[HSE03] monoclinic V9W (P21/m, No. 11), (1 0 0) surface plane, t_film = 14.0 Å (remark: doubtful: it includes the strain energy of another functional's geometry): surface energy per unit area = 2.99 J m⁻²
[PET-OMat-S (machine-learned potential)] hexagonal rubidium nickel tribromide (P63/mmc, No. 194), (11-20) surface plane, t_film = 7.2 Å (remark: not the ground state): surface energy per unit area = 0.10 J m⁻²
[r2SCAN] hexagonal Mn4ZnGaC2 (P-6m2, No. 187), (11-20) surface plane, t_film = 5.7 Å (remark: doubtful): surface energy per unit area = 1.94 J m⁻²
[PBEsol] trigonal CoCuSn2 (P-3m1, No. 164), (10-10) surface plane, t_film = 6.9 Å: surface energy per unit area = 1.22 J m⁻²
[r2SCAN] monoclinic Ti2NbC (C2/m, No. 12), (1 0 0) surface plane, t_film = 9.9 Å: surface energy per unit area = 2.28 J m⁻²
[SG4] monoclinic HfGeN2O (Cc, No. 9), (0 1 0) surface plane, t_film = 12.3 Å (remark: doubtful: it includes the strain energy of another functional's geometry): surface energy per unit area = 1.43 J m⁻²
[BEEF-vdW] orthorhombic NiYb (Pnma, No. 62), (0 1 0) surface plane, t_film = 9.7 Å (remark: doubtful: it includes the strain energy of another functional's geometry): surface energy per unit area = 1.05 J m⁻²
[r2SCAN] rhombohedral RuNi2Cu2 (R-3m, No. 166), (10-11) surface plane, t_film = 6.6 Å: surface energy per unit area = 2.34 J m⁻²